According to r2SCAN+U, NiMnF<sub>6</sub> (R-3) has a magnetisation of 0.64 T. Experiment gives NiMnF6 (R-3) a saturation moment per atom of 0.569 μB (LiSbF6 type, 4.2 K, magnetization vs 1/H).
At the r2SCAN meta-GGA level, double perovskite Ba2ScNbO6 (Fm-3m) shows a mean Bader basin volume (Ba) of 21.7 Å³, a mean Bader basin volume (Sc) of 8.3 Å³, a mean Bader basin volume (Nb) of 8.8 Å³ and a mean Bader basin volume (O) of 13.2 Å³.
According to r2SCAN meta-GGA, CoGa<sub>2</sub>Al (Cmcm) has a permittivity at 633 nm (ε1) of 14 and a permittivity at 633 nm (ε2) of 29.
At the r2SCAN+U level, Sr3MnSnO7 (I4mm) shows a mean electron effective mass of 0.43 electron masses.